DFT results

Sn_3/GaAs(110) (clean surface), most stable configuration found, no reaction with the surface by r²SCAN+rVV10 (remark: this method missed its lab check; the flat form isn't level) => binding energy per atom against isolated adatoms (positive if bound) 0.29 eV, energy to detach one atom as an isolated adatom 0.45 eV, binding energy per atom against free atoms (positive if bound) 2.95 eV